First-principles data

- otherwise clean Si(111)-2×2 with adatoms, reaction H* + H* → H2(g) (recombinative desorption) at an adatom and the nearest rest atom (Si-H and Si-H), 1.54 nm² cell: r²SCAN+rVV10 H-H distance at the transition state (a bond that the reaction forms) 0.95 Å, Si-H distance at the transition state (a bond that the reaction breaks, shorter of two) 1.88 Å, Si-H distance at the transition state (a bond that the reaction breaks, longer of two) 1.90 Å, lower bound on the transition state's imaginary frequency 506 cm-1
- clean Ge(001)-(2×1) apart from the reaction site, reaction GeH2* → Ge* + H2(g) (elimination from an adsorbed fragment; the group's H leaves with one of its own H atoms) bridging neighbouring atoms of two dimers in one row (Ge and Ge), slab model with a 2.56 nm² lateral cell: r²SCAN+rVV10 (remark: other bonds change too; the surface rearranged as it relaxed) H-H distance at the transition state (a bond that the reaction forms) 1.05 Å, Ge-H distance at the transition state (a bond that the reaction breaks, shorter of two) 1.71 Å, Ge-H distance at the transition state (a bond that the reaction breaks, longer of two) 1.81 Å, lower bound on the transition state's imaginary frequency 881 cm-1
- H-covered 4H-SiC(0001) with bilayer steps, reaction H* + H* → H2(g) (recombinative desorption) at two neighbouring atoms of a step's edge (C-H and C-H), 2.62 nm² cell: r²SCAN+rVV10 (remark: the saddle covers only part of the step) H-H distance at the transition state (a bond that the reaction forms) 0.94 Å, C-H distance at the transition state (a bond that the reaction breaks, shorter of two) 1.35 Å, C-H distance at the transition state (a bond that the reaction breaks, longer of two) 3.90 Å, lower bound on the transition state's imaginary frequency 1147 cm-1
- α-cristobalite SiO₂(101) with 4.9 single Si-OH groups per nm², reaction O-Ta(NMe2)4* + H → O-Ta(NMe2)3(NMeCH2)* + H2 (hydrogen abstraction by a radical; following O-H* + Ta(NMe2)5 → O-Ta(NMe2)4* + HNMe2; the grafted Ta is bonded to one O of the surface), slab model with a 1.63 nm² lateral cell: r²SCAN+rVV10 H-H distance at the transition state (a bond that the reaction forms) 1.17 Å, C-H distance at the transition state (a bond that the reaction breaks) 1.20 Å, lower bound on the transition state's imaginary frequency 601 cm-1
- H-passivated Si(001)-(2×1) with a single P atom in the closest equivalent top-layer position that has no bond to the reaction site, reaction H* + H* → H2(g) (recombinative desorption) at the two atoms of one dimer (Si-H and Si-H), H-free P, 2.36 nm² cell: r²SCAN+rVV10 H-H distance at the transition state (a bond that the reaction forms) 0.96 Å, Si-H distance at the transition state (a bond that the reaction breaks, shorter of two) 1.69 Å, Si-H distance at the transition state (a bond that the reaction breaks, longer of two) 2.13 Å, lower bound on the transition state's imaginary frequency 826 cm-1
- clean Si(001)-(2×1) apart from the reaction site, reaction H* + H* → H2(g) (recombinative desorption) at facing atoms of two dimer rows (Ge-H and Ge-H), slab model with a 2.36 nm² lateral cell: r²SCAN+rVV10 (remark: a bare dimer is flat rather than buckled in some state) H-H distance at the transition state (a bond that the reaction forms) 1.05 Å, Ge-H distance at the transition state (a bond that the reaction breaks, shorter of two) 1.91 Å, Ge-H distance at the transition state (a bond that the reaction breaks, longer of two) 1.92 Å, lower bound on the transition state's imaginary frequency 1032 cm-1
- amorphous Si₃N₄ film surface with NH₂ and NH site densities of 4.3 and 4.3 nm⁻², respectively, reaction N-H* + PH2(tBu) → N-PH(tBu)* + H2 (PH2(tBu) = (tert-butyl)phosphine), 1.16 nm² of surface per supercell: r²SCAN+rVV10 (remark: one patch of a glass that a learned potential made; the slab has a lower form) H-H distance at the transition state (a bond that the reaction forms) 1.60 Å, P-N distance at the transition state (a bond that the reaction forms) 1.83 Å, N-H distance at the transition state (a bond that the reaction breaks) 1.05 Å, P-H distance at the transition state (a bond that the reaction breaks) 2.15 Å, lower bound on the transition state's imaginary frequency 287 cm-1
- otherwise clean Si(001)-2×1, with one Ga atom in the nearest like top site that isn't bonded to the site, reaction H* + H* → H2(g) (recombinative desorption) at neighbouring atoms of two dimers in one row (Si-H and Si-H), 2.36 nm² cell: r²SCAN+rVV10 (remark: a bare dimer is flat rather than buckled in some state) H-H distance at the transition state (a bond that the reaction forms) 0.81 Å, Si-H distance at the transition state (a bond that the reaction breaks, shorter of two) 2.22 Å, Si-H distance at the transition state (a bond that the reaction breaks, longer of two) 2.23 Å, lower bound on the transition state's imaginary frequency 293 cm-1